compound; symmetry; functional; result
tetragonal garnet calcium metagermanate; -; r2SCAN meta-GGA; "hole mass (in the ab plane) 6.2 m_e; hole mass (along c) 16 m_e"
Mg3Na2H8; C2/m; r2SCAN meta-GGA; "energy above hull 9 meV/atom; cohesive energy 2.28 eV/atom; density 1.33 g/cm³"
AlNiTa4; P4/mcc; r2SCAN meta-GGA; "states at Fermi level with spin-orbit coupling 0.69 per eV per atom; cohesive energy with spin-orbit coupling 6.61 eV/atom"
Fe2KCsCl8; C2/m; r2SCAN+U+rVV10; volume 31.8 Å³/atom
AgCa12Sr3; P4/mmm; r2SCAN meta-GGA; "mean Bader basin volume (Sr) 32.8 Å³; mean Bader basin volume (Ca) 43.3 Å³; mean Bader basin volume (Ag) 65.2 Å³"
LaYNi2P2; P-3m1; r2SCAN meta-GGA; bulk modulus 123 GPa
AlNbY; P4/nmm; r2SCAN meta-GGA; mean interband ε2 from 800 to 2500 nm 33
Sn2Zn2Au4Ca3; P-3m1; r2SCAN meta-GGA; "interband ε2 (0.5 eV) 23; interband ε2 (0.75 eV) 17; interband ε2 (1 eV) 21; interband ε2 (1.25 eV) 27; interband ε2 (1.5 eV) 24; interband ε2 (2 eV) 13"
InPdNiMg; F-43m; r2SCAN meta-GGA; "reflectance (450 nm) 44 %; reflectance (550 nm) 54 %; reflectance (633 nm) 50 %; reflectance (650 nm) 50 %"
C15H17NO5S2; P2_1; r2SCAN+rVV10; "electron density of states mass 12 m_e; effective density of conduction states at 300 K 1e+21 per cm³; distance to the next conduction band 0.00 eV; hole mass 49 m_e; hole density of states mass 14 m_e; effective density of valence states at 300 K 1.3e+21 per cm³"
InCoMn2; Imm2; r2SCAN meta-GGA; "log moment slope with log volume 0.54; hydrostatic bulk modulus 98.9 GPa"
Na2(NH3)2B12H12; P-3m1; r2SCAN+rVV10; "electrons per atom (filled shells, B 2p) 2.4; band centre from the valence band top (filled shells, B 2p) -2.11 eV; electrons per atom (filled shells, N 2p) 4.3; band centre from the valence band top (filled shells, N 2p) -3.41 eV; electrons per atom (filled shells, H 1s) 0.8; band centre from the valence band top (filled shells, H 1s) -3.10 eV"